Simulation summary

scission of surface-bound CH3C(C)CO into surface-bound CH3CC and CO on Ru(0001) was studied in r2SCAN+rVV10//rev-vdW-DF2 (remark: the same calculation in rev-vdW-DF2 missed its lab check), where its transition-state energy relative to the adsorbed reactant equals 0.82 eV.
the decomposition of surface-bound CHNH2 to surface-bound CNH2 and hydrogen adatom on Mo(110) was studied in optB88-vdW//rev-vdW-DF2 (remark: the same calculation in rev-vdW-DF2 missed its lab check), where its transition-state energy relative to the adsorbed reactant equals 0.36 eV.
Within rev-vdW-DF2, HCOOH(ads) → HCOO(ads) + H(ads) on Rh(111) at a Cl precoverage of 6.0 nm⁻² (A = 1.01 nm²) (remark: this method missed its lab check on clean surfaces' barriers) is found to have a transition-state energy relative to the adsorbed reactant of 0.54 eV, a reverse activation energy relative to the separately adsorbed products of 0.73 eV and a transition-state destabilisation relative to the clean surface, both energies referenced to the gas (positive = less stable) of 0.19 eV.